Formula & Space group & Functional & Result \\
\hline
monoclinic trihafnium tetranitride & C2/m & r²SCAN & Debye mean of the sound speeds 3.85 km/s; highest sound speed in any direction 6.67 km/s; lowest sound speed in any direction 3.03 km/s; acoustic impedance of a polycrystal 63.8 MRayl; least lattice thermal conductivity at 300 K by Cahill's model 1.11 W/(m K) \\
orthorhombic K$_{2}$Ag$_{2}$GeS$_{4}$ & Fddd & r²SCAN & density 3.66 g/cm³; energy above competing phases -16 meV/atom; cohesive energy 3.37 eV/atom \\
cubic Sr$_{3}$CdF$_{8}$ & Pm$\bar{3}$m & r²SCAN+rVV10 & formation energy -3.83 eV per atom \\
SnMe2(NMe2)(NEt2), 200 °C & - & B3LYP-D3(BJ) saddle energies with OrbMol vibrations in transition-state theory and a hole-coating simulation & log10 of the exposure that coats the hole, in Pa·s 1.52; log10 of the slower surface's coated share -3.48 \\